First-principles data

| Formula | Symmetry | Functional | Result |
|---|---|---|---|
| CaZn2(O2)(PO4)2 | Pbcn | DFT (r2SCAN) | hole mass (along c) 7.7 m_e; hole mass (along b) 8.7 m_e; hole mass (along a) 23 m_e |
| Na3CdIn3Br8 | R-3m | r2SCAN+rVV10 | hole mass (in the ab plane) 3.0 m_e; hole mass (along c) 0.35 m_e |
| AcCuSbH | P3m1 | DFT (r2SCAN) | hole mass (in the ab plane) 0.16 m_e; hole mass (along c) 0.65 m_e |
| TlSrMnCl6 | P-3 | r2SCAN+U+rVV10 | hole mass (in the ab plane) 4.0 m_e; hole mass (along c) 7.0 m_e |
| SrAg2F11 | I4/mcm | DFT (r2SCAN) | hole mass (in the ab plane) 1.1 m_e |
| rosenhahnite (Ca3Si3O8(OH)2) | - | DFT (r2SCAN) | hole mass (at 11° from a) 4.4 m_e; hole mass (at 4° from b) 5.2 m_e; hole mass (at 11° from the normal to the ab plane) 38 m_e |
| SrCoPoO5 | C2/c | r2SCAN+U | hole mass (at 4° from the normal to the bc plane) 13 m_e; hole mass (along b) 20 m_e |
| FrBrF4 | Immm | DFT (r2SCAN) | hole mass (along b) 2.9 m_e; hole mass (along a) 3.5 m_e |
| NH4VBr3 | P6_3 | r2SCAN+U+rVV10 | hole mass (in the ab plane) 11 m_e; hole mass (along c) 3.9 m_e |
| Cs3Cd2Br5Cl2 | I4/mmm | r2SCAN+rVV10 | hole mass (in the ab plane) 1.9 m_e |
| CsHgSbCl6 | P312 | r2SCAN+rVV10 | hole mass (in the ab plane) 36 m_e; hole mass (along c) 18 m_e |
| C15H15O2RuS | P-1 | r2SCAN+rVV10 | hole mass (at 11° from c) 2.2 m_e; hole mass (at 12° from the normal to the bc plane) 4.6 m_e |
| CrIrF6 | R-3 | r2SCAN+U | hole mass (in the ab plane) 7.8 m_e; hole mass (along c) 8.0 m_e |
| WMo2Se2S4 | P3m1 | r2SCAN+rVV10 | hole mass (in the ab plane) 0.53 m_e |
| beryllium polonide | P6_3mc | r2SCAN+rVV10 | hole mass (in the ab plane) 0.45 m_e; hole mass (along c) 0.76 m_e |
| KNdS2 | R-3m | r2SCAN+rVV10 | hole mass (in the ab plane) 0.68 m_e; hole mass (along c) 3.2 m_e |
| PrPtF7 | P2_1/c | DFT (r2SCAN) | hole mass (at 2° from the normal to the bc plane) 6.3 m_e; hole mass (along b) 11 m_e; hole mass (at 2° from c) 14 m_e |
| CuC8H16S4Br | I4 | r2SCAN+rVV10 | hole mass (in the ab plane) 16 m_e |
| SrP2S6 | C2/c | r2SCAN+rVV10 | hole mass (along [10−1]) 0.63 m_e; hole mass (at 23° from the normal to the ab plane) 2.1 m_e; hole mass (along b) 32 m_e |
| Tm3O4Cl | Cmcm | DFT (r2SCAN) | hole mass (along a) 1.3 m_e; hole mass (along b) 2.0 m_e; hole mass (along c) 4.4 m_e |
| manganese tetrafluoride | P2_1/c | r2SCAN+U+rVV10 | hole mass (at 18° from [10−1]) 21 m_e; hole mass (along b) 34 m_e |
| CdZnAsI | R3m | r2SCAN+rVV10 | hole mass (in the ab plane) 0.34 m_e; hole mass (along c) 28 m_e |
| Ce2SiCl2 | R-3m | r2SCAN+rVV10 | hole mass (in the ab plane) 27 m_e |
| NaBaPS4 | P2_1/m | r2SCAN+rVV10 | hole mass (along b) 0.45 m_e; hole mass (at 22° from [10−1]) 2.4 m_e; hole mass (at 6° from [101]) 12 m_e |